Q: What does DFT-r2SCAN give for Ti2Fe2Ir2ZnSi in P4mm, no. 99?
A: The density is 11.20 g/cm³, the energy above competing phases is 77 meV/atom and the cohesive energy is 5.46 eV/atom.

Q: What does DFT-r2SCAN give for CaScHg2 in Fm-3m?
A: The density is 8.55 g/cm³, the energy above competing phases is 46 meV/atom, the cohesive energy is 2.26 eV/atom and the states at Fermi level is 0.58 per eV per atom.

Q: What does DFT-r2SCAN give for CaY3Sc4Te8 in R-3m, no. 166?
A: The density is 5.66 g/cm³, the energy above competing phases is 66 meV/atom, the cohesive energy is 4.47 eV/atom and the states at Fermi level is 0.68 per eV per atom.

Task: estimate the DFT-r2SCAN result for Ge4Si5O18 in C2, no. 5.
Answer: density 3.39 g/cm³, energy above competing phases 30 meV/atom and cohesive energy 5.79 eV/atom

Q: What does r2SCAN+U give for Fe2TiO5 in C2/c?
A: The density is 4.74 g/cm³ and the energy above competing phases is 32 meV/atom.
Experimentally, it has a density of 4.81 g/cm³ (monoclinic, V3O5 type, single crystal, directly measured density, not X-ray).

Q: What does DFT-r2SCAN give for NbBe2C2 in P-3m1, no. 164?
A: The density is 5.20 g/cm³, the energy above competing phases is 67 meV/atom, the cohesive energy is 6.21 eV/atom and the states at Fermi level is 0.21 per eV per atom.

Q: What does DFT-r2SCAN give for MgSiAs2 in Pna21, no. 33?
A: The density is 3.57 g/cm³ and the cohesive energy is 3.45 eV/atom.

Task: estimate the DFT-r2SCAN result for Y2Ti4O11 in R-3c, no. 167.
Answer: density 4.90 g/cm³ and cohesive energy 6.85 eV/atom

Task: estimate the r2SCAN+rVV10 result for CuCdMnPtO6 in Pmmm, no. 47.
Answer: density 8.09 g/cm³, energy above competing phases 19 meV/atom and cohesive energy 4.49 eV/atom

Q: What does DFT-r2SCAN give for BeAl2SiO6 in I41/amd, no. 141?
A: The density is 3.66 g/cm³, the energy above competing phases is 25 meV/atom and the cohesive energy is 6.41 eV/atom.

Q: What does DFT-r2SCAN give for Na2HgGeS4 in Pmn21, no. 31?
A: The density is 3.65 g/cm³, the energy above competing phases is 35 meV/atom and the cohesive energy is 3.06 eV/atom.

Task: estimate the DFT-r2SCAN result for Ti3SnO in Cmcm, no. 63.
Answer: density 6.24 g/cm³, energy above competing phases 59 meV/atom, cohesive energy 5.34 eV/atom and states at Fermi level 0.69 per eV per atom

Task: estimate the r2SCAN+rVV10 result for ScZr3Sb2Te2 in P-3m1, no. 164 (no spin).
Answer: density 6.78 g/cm³, cohesive energy 5.05 eV/atom and states at Fermi level 0.848 per eV per atom

Task: estimate the DFT-PBEsol result for B33 ZrNi in Cmcm, no. 63.
Answer: density 7.71 g/cm³, energy above competing phases -46 meV/atom and states at Fermi level 0.64 per eV per atom

Q: What does DFT-r2SCAN give for LiAl4 in I4/m, no. 87?
A: The density is 2.37 g/cm³, the energy above competing phases is 38 meV/atom, the cohesive energy is 3.23 eV/atom and the states at Fermi level is 0.33 per eV per atom.

Task: estimate the DFT-r2SCAN result for GaAlB2O6 in P21/c.
Answer: density 4.46 g/cm³ and cohesive energy 6.19 eV/atom

Q: What does DFT-r2SCAN give for ZnAlAsS in R3m, no. 160?
A: The density is 3.89 g/cm³, the energy above competing phases is 3 meV/atom and the cohesive energy is 3.52 eV/atom.

Task: estimate the DFT-r2SCAN result for Ba2TaO4 in I4/mmm, no. 139.
Answer: density 7.70 g/cm³, cohesive energy 6.39 eV/atom and states at Fermi level 0.29 per eV per atom

Task: estimate the DFT-r2SCAN result for Ca3Al2TiSn2O12 in I41/acd, no. 142.
Answer: density 4.42 g/cm³, energy above competing phases -2 meV/atom and cohesive energy 5.89 eV/atom

Q: What does r2SCAN+rVV10 give for Nb2SiTe4 in P21/c?
A: The density is 6.62 g/cm³, the energy above competing phases is -28 meV/atom and the cohesive energy is 4.59 eV/atom.

Q: What does DFT-r2SCAN give for TiSn7O16 in Cmmm, no. 65?
A: The density is 6.61 g/cm³, the energy above competing phases is 13 meV/atom and the cohesive energy is 5.08 eV/atom.

Q: What does r2SCAN+rVV10 give for Sc2ZrN3 in Immm?
A: The density is 5.37 g/cm³, the energy above competing phases is -1 meV/atom, the cohesive energy is 7.02 eV/atom and the states at Fermi level is 0.19 per eV per atom.

Q: What does DFT-r2SCAN give for LuBiTe3 in Fddd?
A: The density is 6.97 g/cm³, the energy above competing phases is 29 meV/atom and the cohesive energy is 3.57 eV/atom.

Task: estimate the r2SCAN+U result for MoO3 in I23, no. 197.
Answer: density 4.47 g/cm³ and energy above competing phases -35 meV/atom
In the lab, MoO3 (Pnma) shows a density of 4.7 g/cm³ (298 K).

Task: estimate the r2SCAN+rVV10 result for MgSb2 in Pna21, no. 33.
Answer: density 4.17 g/cm³ and cohesive energy 2.65 eV/atom

Task: estimate the DFT-r2SCAN result for ScCuAl4 in I4/mmm.
Answer: density 3.82 g/cm³, energy above competing phases 17 meV/atom, cohesive energy 4.11 eV/atom and states at Fermi level 0.24 per eV per atom

Task: estimate the DFT-r2SCAN result for Gd9Ti6NbO28 in Pm, no. 6.
Answer: density 6.78 g/cm³, energy above competing phases 27 meV/atom and cohesive energy 6.98 eV/atom

Task: estimate the DFT-r2SCAN result for Ba6PtGeP in C2, no. 5.
Answer: density 4.14 g/cm³, energy above competing phases 80 meV/atom, cohesive energy 3.52 eV/atom and states at Fermi level 0.24 per eV per atom

Task: estimate the DFT-r2SCAN result for V2RuSi in P4122, no. 91.
Answer: density 7.53 g/cm³, energy above competing phases 29 meV/atom, cohesive energy 5.68 eV/atom and states at Fermi level 0.61 per eV per atom

Q: What does r2SCAN+rVV10 give for WOCl4 in I4?
A: The density is 4.09 g/cm³, the energy above competing phases is -30 meV/atom and the cohesive energy is 4.19 eV/atom.
In the lab, WOCl4 (I4) shows a density of 3.971 g/cm³ (tetragonal, X-ray density).

Q: What does r2SCAN+rVV10 give for ordered CsIn0.5Ga0.5Te2 in C2/c, no. 15?
A: The density is 4.88 g/cm³, the energy above competing phases is 3 meV/atom and the cohesive energy is 3.06 eV/atom.

Task: estimate the DFT-r2SCAN result for LiNbRhTl in F-43m, no. 216.
Answer: density 10.53 g/cm³, energy above competing phases 135 meV/atom and cohesive energy 4.10 eV/atom